First-principles data

Pb3Ge5 in Amm2, biaxially strained by +2.25% in the (010) plane, cell otherwise fixed by PET-OMat-S (machine-learned potential) (remark: doubtful: it relaxed to a cell whose proportions differ from the given one's by over 8%; without LO-TO splitting) -> highest zone-center phonon 229 cm-1
TaNbPt2Pd8 in C2/m, [100] axis strained uniaxially by +3% by CHGNet 0.3.0 (machine-learned potential) (remark: without LO-TO splitting) -> highest zone-center phonon 150 cm-1
HgWN2 in P6_3/mmc by PET-OMAD-S (machine-learned potential) (remark: without LO-TO splitting) -> highest zone-center phonon 646 cm-1
Sc4AuGa3 in P4/mmm by DFT-PBEsol (remark: without LO-TO splitting) -> highest zone-center phonon 269 cm-1
Nb2TaMo3 in P4mm by PET-OMat-S (machine-learned potential) (remark: without LO-TO splitting) -> highest zone-center phonon 247 cm-1
CoB in Pnma, (001)-plane biaxial strain: +1.6% by MACE-MPA-0 (machine-learned potential) (remark: without LO-TO splitting) -> highest zone-center phonon 634 cm-1
LiMg2Hf3Ir6 in Immm by DFT-r2SCAN (remark: without LO-TO splitting) -> highest zone-center phonon 407 cm-1
MgSn2S2Se in Immm, in the unit cell of MgPb2S2Se by DFT-r2SCAN (remark: without LO-TO splitting) -> highest zone-center phonon 196 cm-1
Zr2PdP3 in P-4m2 by DFT-PBEsol (remark: without LO-TO splitting) -> highest zone-center phonon 330 cm-1
SrAuGa3 in I4mm by DFT-HSE06 (remark: without LO-TO splitting) -> highest zone-center phonon 199 cm-1
Ru5Ga in Cmmm by DFT-r2SCAN (remark: without LO-TO splitting) -> highest zone-center phonon 243 cm-1
InGa5Bi6 in P3m1 by BEEF-vdW (remark: without LO-TO splitting) -> highest zone-center phonon 162 cm-1
VSbO5 in C2/c by HISS (remark: without LO-TO splitting) -> highest zone-center phonon 1036 cm-1
Al5P4As in I-4m2 by PET-OMAD-S+D3(BJ) (machine-learned potential) (remark: without LO-TO splitting) -> highest zone-center phonon 478 cm-1
Pt2RhAl in P4/mmm by DFT-HSE06 (remark: without LO-TO splitting) -> highest zone-center phonon 247 cm-1
SrMgPt2Ga4 in Amm2 by PET-OMat-S (machine-learned potential) (remark: without LO-TO splitting) -> highest zone-center phonon 199 cm-1
LaSeF in R-3m by SevenNet-0 (machine-learned potential) (remark: without LO-TO splitting) -> highest zone-center phonon 326 cm-1
Ta5Ni in C2/m by DFT-r2SCAN (remark: without LO-TO splitting) -> highest zone-center phonon 186 cm-1
LaPtSb in P3m1 by DFT-HSE06 (remark: without LO-TO splitting) -> highest zone-center phonon 188 cm-1
YZn2AlSi in Imm2 by PET-OMat-S (machine-learned potential) (remark: without LO-TO splitting) -> highest zone-center phonon 374 cm-1
CrCo3 in Pm-3m by PET-OMat-S (machine-learned potential) (remark: without LO-TO splitting) -> highest zone-center phonon 243 cm-1
MgAg2SiTe4 in I-42m, -1% biaxial strain in the (100) plane by DFT-HSE06 (remark: without LO-TO splitting) -> highest zone-center phonon 364 cm-1
Hf2RuCu in Fm-3m, uniaxial ε_[110] = +1.6%, ε⊥ = 0 by PET-OMAD-S (machine-learned potential) (remark: without LO-TO splitting) -> highest zone-center phonon 155 cm-1
Cd3Al2Te6 in R3, in the unit cell of Zn3Al2Te6 by DFT-r2SCAN (remark: without LO-TO splitting) -> highest zone-center phonon 329 cm-1
Ag2CdGeSe2Te2 in C2, [010] axis strained uniaxially by +1% by DFT-r2SCAN (remark: without LO-TO splitting) -> highest zone-center phonon 253 cm-1
CdMgSe2 in Pmc2_1 by DFT-r2SCAN (remark: without LO-TO splitting) -> highest zone-center phonon 287 cm-1
NaGeSb in R3m by PET-OMat-S (machine-learned potential) (remark: without LO-TO splitting) -> highest zone-center phonon 221 cm-1
TaBiO5 in P4/n by MACE-MPA-0 (machine-learned potential) (remark: without LO-TO splitting) -> highest zone-center phonon 679 cm-1
InSnSb in P6_3mc, [0001] axis strained uniaxially by +1.2% by DFT-PBEsol (remark: without LO-TO splitting) -> highest zone-center phonon 134 cm-1
Ta5Fe in P4/mmm by EAM (force field) (remark: without LO-TO splitting) -> highest zone-center phonon 198 cm-1
PdCu2Al in P4/mmm by DFT-PBEsol (remark: without LO-TO splitting) -> highest zone-center phonon 284 cm-1
CaMg2N2O8 in P-3 by DFT-PBEsol (remark: without LO-TO splitting) -> highest zone-center phonon 1079 cm-1